DFT results

Crystal; System; Functional; Remark; Average Z*_Born(Eu) [e]; Average Z*_Born(Zr) [e]; Average Z*_Born(O) [e]
Eu-doped tetragonal (P42/nmc) ZrO2 with Eu on 12.5% of cation sites and compensating vacancies on 3.12% of O sites; zero external stress, random alloy modelled by one Zr28Eu4O62 SQS; r²SCAN+rVV10; the cell is held, and may deform if free; 4.08; 5.39; -2.70